DFT results

formula, system, theory, remark, "built-in voltage (top electron barrier minus bottom, at zero displacement field) [V]"
zero-bias MIM junction of FE Hf₀.₅Zr₀.₅O₂(001) (Pca2_1) with W(110) on both sides, "8 cation planes thick, ordered alloy, bcc W strained to fit the film, abrupt single-domain model, polarization counted from cubic fluorite, with 1/2 O removed and 1/2 F added for each outermost cation at its top interface", PBEsol on r2SCAN+rVV10 geometries, "not checked against measurements; such voltages were far off in lab checks, mostly with the wrong sign", -0.18